Computed values

With detailed balance with unit sticking on rev-vdW-DF2, we obtain for SiBr(CH3)3 adsorbed on Mo(110) (remark: this method missed its lab check on binding energies) a log10 of the desorption rate constant in s⁻¹ (200 °C) of 7.8, a log10 of the desorption rate constant in s⁻¹ (300 °C) of 9.2 and a log10 of the desorption rate constant in s⁻¹ (400 °C) of 10.1.
Calculations on CO₂* on Si-terminated PtSi(011) (setting with b < a < c) with detailed balance with unit sticking on rev-vdW-DF2 (remark: this method missed its lab check on binding energies) yield a log10 of the desorption rate constant in s⁻¹ (200 °C) of 11.0, a log10 of the desorption rate constant in s⁻¹ (300 °C) of 11.8 and a log10 of the desorption rate constant in s⁻¹ (400 °C) of 12.4.
With detailed balance with unit sticking on optB88-vdW//rev-vdW-DF2, we obtain for H₂O on the Al-terminated (110) surface of Al₃Ta (remark: the same calculation in rev-vdW-DF2 missed its lab check on binding energies) a log10 of the desorption rate constant in s⁻¹ (200 °C) of 9.9, a log10 of the desorption rate constant in s⁻¹ (300 °C) of 10.7 and a log10 of the desorption rate constant in s⁻¹ (400 °C) of 11.3.
Calculations on c-[CH(SiI₃)CHCHCHCH] adsorbed on CoSi₂(111) with Si termination with detailed balance with unit sticking on r²SCAN+rVV10//rev-vdW-DF2 (remark: the same calculation in rev-vdW-DF2 missed its lab check on binding energies) yield a log10 of the desorption rate constant in s⁻¹ (200 °C) of 6.4, a log10 of the desorption rate constant in s⁻¹ (300 °C) of 8.8 and a log10 of the desorption rate constant in s⁻¹ (400 °C) of 10.3.
With detailed balance with unit sticking on RPBE//rev-vdW-DF2, we obtain for adsorbed CO on the Al-terminated γ-TiAl(110) surface (remark: the same calculation in rev-vdW-DF2 missed its lab check on binding energies) a log10 of the desorption rate constant in s⁻¹ (200 °C) of 7.4, a log10 of the desorption rate constant in s⁻¹ (300 °C) of 9.0 and a log10 of the desorption rate constant in s⁻¹ (400 °C) of 10.1.
With detailed balance with unit sticking on rev-vdW-DF2, we obtain for cyclo[C(CHCH3)CHCHCHCH] adsorbed on Al/Ni-terminated NiAl(110) (remark: this method missed its lab check on binding energies) a log10 of the desorption rate constant in s⁻¹ (200 °C) of 4.6, a log10 of the desorption rate constant in s⁻¹ (300 °C) of 7.0 and a log10 of the desorption rate constant in s⁻¹ (400 °C) of 8.7.
With detailed balance with unit sticking on RPBE//rev-vdW-DF2, we obtain for SiH₄ adsorbed on the Co(0001) surface (remark: the same calculation in rev-vdW-DF2 missed its lab check on binding energies; some starts fell apart, so it may be short-lived) a log10 of the desorption rate constant in s⁻¹ (200 °C) of 3.6, a log10 of the desorption rate constant in s⁻¹ (300 °C) of 5.5 and a log10 of the desorption rate constant in s⁻¹ (400 °C) of 6.8.
Calculations on WO₂I adsorbed on the W(110) surface with detailed balance with unit sticking on optB88-vdW//rev-vdW-DF2 (remark: the same calculation in rev-vdW-DF2 missed its lab check on binding energies; some starts fell apart, so it may be short-lived) yield a log10 of the desorption rate constant in s⁻¹ (200 °C) of -37.6, a log10 of the desorption rate constant in s⁻¹ (300 °C) of -27.7 and a log10 of the desorption rate constant in s⁻¹ (400 °C) of -20.9.
Calculations on HF on the Al-terminated (110) surface of Al₃Ti with detailed balance with unit sticking on rev-vdW-DF2 (remark: this method missed its lab check on binding energies) yield a log10 of the desorption rate constant in s⁻¹ (200 °C) of 10.8, a log10 of the desorption rate constant in s⁻¹ (300 °C) of 11.2 and a log10 of the desorption rate constant in s⁻¹ (400 °C) of 11.4.
With detailed balance with unit sticking on optB88-vdW//rev-vdW-DF2, we obtain for atomic Br adsorbed on N-terminated ε-TaN(10-11) (remark: the same calculation in rev-vdW-DF2 missed its lab check on binding energies) a log10 of the desorption rate constant in s⁻¹ (200 °C) of -31.5, a log10 of the desorption rate constant in s⁻¹ (300 °C) of -23.6 and a log10 of the desorption rate constant in s⁻¹ (400 °C) of -18.0.
With detailed balance with unit sticking on rev-vdW-DF2, we obtain for CH3OH adsorbed on Si-terminated Mo3Si(110) (remark: this method missed its lab check on binding energies) a log10 of the desorption rate constant in s⁻¹ (200 °C) of 9.2, a log10 of the desorption rate constant in s⁻¹ (300 °C) of 10.4 and a log10 of the desorption rate constant in s⁻¹ (400 °C) of 11.2.
Calculations on Hacac adsorbed on Al/Sc-terminated Al3Sc(111) (Hacac: acetylacetone (enol)) with detailed balance with unit sticking on r²SCAN+rVV10//rev-vdW-DF2 (remark: the same calculation in rev-vdW-DF2 missed its lab check on binding energies) yield a log10 of the desorption rate constant in s⁻¹ (200 °C) of 0.0, a log10 of the desorption rate constant in s⁻¹ (300 °C) of 3.2 and a log10 of the desorption rate constant in s⁻¹ (400 °C) of 5.4.
With detailed balance with unit sticking on r²SCAN+rVV10//rev-vdW-DF2, we obtain for SiBr4 adsorbed on Si-terminated hexagonal MoSi2(10-11) (remark: the same calculation in rev-vdW-DF2 missed its lab check on binding energies) a log10 of the desorption rate constant in s⁻¹ (200 °C) of 11.4, a log10 of the desorption rate constant in s⁻¹ (300 °C) of 12.2 and a log10 of the desorption rate constant in s⁻¹ (400 °C) of 12.8.
Calculations on SiHCl₃ adsorbed on the Ni(111) surface with detailed balance with unit sticking on r²SCAN+rVV10//rev-vdW-DF2 (remark: the same calculation in rev-vdW-DF2 missed its lab check on binding energies; some starts fell apart, so it may be short-lived) yield a log10 of the desorption rate constant in s⁻¹ (200 °C) of 10.6, a log10 of the desorption rate constant in s⁻¹ (300 °C) of 11.5 and a log10 of the desorption rate constant in s⁻¹ (400 °C) of 12.0.
Calculations on SiI₂* on TiSi₂(131) (C54 phase, Si/Ti termination, cell with a < b < c) with detailed balance with unit sticking on rev-vdW-DF2 (remark: this method missed its lab check on binding energies; some starts fell apart, so it may be short-lived) yield a log10 of the desorption rate constant in s⁻¹ (200 °C) of -14.7, a log10 of the desorption rate constant in s⁻¹ (300 °C) of -9.2 and a log10 of the desorption rate constant in s⁻¹ (400 °C) of -5.3.
With detailed balance with unit sticking on rev-vdW-DF2, we obtain for adsorbed SiO on Si-terminated tetragonal WSi₂(112) (remark: this method missed its lab check on binding energies) a log10 of the desorption rate constant in s⁻¹ (200 °C) of -9.0, a log10 of the desorption rate constant in s⁻¹ (300 °C) of -4.6 and a log10 of the desorption rate constant in s⁻¹ (400 °C) of -1.5.
Calculations on CH3CCH adsorbed on Cu(111) with detailed balance with unit sticking on rev-vdW-DF2 (remark: this method missed its lab check on binding energies) yield a log10 of the desorption rate constant in s⁻¹ (200 °C) of 2.8, a log10 of the desorption rate constant in s⁻¹ (300 °C) of 5.2 and a log10 of the desorption rate constant in s⁻¹ (400 °C) of 6.9.
With detailed balance with unit sticking on optB88-vdW//rev-vdW-DF2, we obtain for Ru(cymene)(chd) adsorbed on Ru(10-11) (chd: 1,3-cyclohexadiene, cymene: p-cymene) (remark: the same calculation in rev-vdW-DF2 missed its lab check on binding energies) a log10 of the desorption rate constant in s⁻¹ (200 °C) of -2.4, a log10 of the desorption rate constant in s⁻¹ (300 °C) of 1.3 and a log10 of the desorption rate constant in s⁻¹ (400 °C) of 3.8.
With detailed balance with unit sticking on rev-vdW-DF2, we obtain for CH3Cl adsorbed on Si-terminated NiSi2(111) (remark: this method missed its lab check on binding energies) a log10 of the desorption rate constant in s⁻¹ (200 °C) of 12.0, a log10 of the desorption rate constant in s⁻¹ (300 °C) of 12.3 and a log10 of the desorption rate constant in s⁻¹ (400 °C) of 12.5.
With detailed balance with unit sticking on optB88-vdW//rev-vdW-DF2, we obtain for AlCpI2 adsorbed on Al-terminated θ-CuAl2(001) (remark: the same calculation in rev-vdW-DF2 missed its lab check on binding energies; an adsorbate has partly split) a log10 of the desorption rate constant in s⁻¹ (200 °C) of -6.5, a log10 of the desorption rate constant in s⁻¹ (300 °C) of -2.4 and a log10 of the desorption rate constant in s⁻¹ (400 °C) of 0.4.
With detailed balance with unit sticking on r²SCAN+rVV10//rev-vdW-DF2, we obtain for cyclo[CH(SiI3)CHCHCHCH] adsorbed on Si-terminated TiSi(210) (axes b < c < a) (remark: the same calculation in rev-vdW-DF2 missed its lab check on binding energies) a log10 of the desorption rate constant in s⁻¹ (200 °C) of -3.1, a log10 of the desorption rate constant in s⁻¹ (300 °C) of 0.6 and a log10 of the desorption rate constant in s⁻¹ (400 °C) of 3.1.
With detailed balance with unit sticking on rev-vdW-DF2, we obtain for the SiCl₃OCH(CH₂N(CH₃)₂)(CH₃) adsorbate on the Ni-terminated δ-Ni₂Si(100) slab (bulk lattice constants b < a < c) (remark: this method missed its lab check on binding energies) a log10 of the desorption rate constant in s⁻¹ (200 °C) of 1.1, a log10 of the desorption rate constant in s⁻¹ (300 °C) of 4.1 and a log10 of the desorption rate constant in s⁻¹ (400 °C) of 6.2.
With detailed balance with unit sticking on r²SCAN+rVV10//rev-vdW-DF2, we obtain for the Al(CH₃CH(CH₂)CH₃)2F surface species on the (Al,Co)-terminated CoAl(110) facet (remark: the same calculation in rev-vdW-DF2 missed its lab check on binding energies; some starts fell apart, so it may be short-lived; the slab's lower magnetic state isn't used) a log10 of the desorption rate constant in s⁻¹ (200 °C) of -4.5, a log10 of the desorption rate constant in s⁻¹ (300 °C) of -0.3 and a log10 of the desorption rate constant in s⁻¹ (400 °C) of 2.6.
Calculations on cod adsorbed on Ir(211) (cod: 1,5-cyclooctadiene) with detailed balance with unit sticking on r²SCAN+rVV10//rev-vdW-DF2 (remark: the same calculation in rev-vdW-DF2 missed its lab check on binding energies) yield a log10 of the desorption rate constant in s⁻¹ (200 °C) of -21.0, a log10 of the desorption rate constant in s⁻¹ (300 °C) of -14.1 and a log10 of the desorption rate constant in s⁻¹ (400 °C) of -9.3.
Calculations on CO₂ on CsCl-structured RuSi(110), mixed Ru/Si termination with detailed balance with unit sticking on optB88-vdW//rev-vdW-DF2 (remark: the same calculation in rev-vdW-DF2 missed its lab check on binding energies) yield a log10 of the desorption rate constant in s⁻¹ (200 °C) of 11.9, a log10 of the desorption rate constant in s⁻¹ (300 °C) of 12.1 and a log10 of the desorption rate constant in s⁻¹ (400 °C) of 12.3.
Calculations on SiH4 adsorbed on Ni/Si-terminated NiSi(010) (axes b < a < c) with detailed balance with unit sticking on optB88-vdW//rev-vdW-DF2 (remark: the same calculation in rev-vdW-DF2 missed its lab check on binding energies; some starts fell apart, so it may be short-lived) yield a log10 of the desorption rate constant in s⁻¹ (200 °C) of 9.0, a log10 of the desorption rate constant in s⁻¹ (300 °C) of 10.2 and a log10 of the desorption rate constant in s⁻¹ (400 °C) of 11.0.
With detailed balance with unit sticking on RPBE//rev-vdW-DF2, we obtain for C₆H₆ adsorbed on the Rh(111) surface (remark: the same calculation in rev-vdW-DF2 missed its lab check on binding energies; some starts fell apart, so it may be short-lived) a log10 of the desorption rate constant in s⁻¹ (200 °C) of 11.2, a log10 of the desorption rate constant in s⁻¹ (300 °C) of 12.2 and a log10 of the desorption rate constant in s⁻¹ (400 °C) of 13.0.
Calculations on ZrF4 adsorbed on Si-terminated ZrSi2(021) (axes c < a < b) with detailed balance with unit sticking on optB88-vdW//rev-vdW-DF2 (remark: the same calculation in rev-vdW-DF2 missed its lab check on binding energies) yield a log10 of the desorption rate constant in s⁻¹ (200 °C) of 4.7, a log10 of the desorption rate constant in s⁻¹ (300 °C) of 6.9 and a log10 of the desorption rate constant in s⁻¹ (400 °C) of 8.4.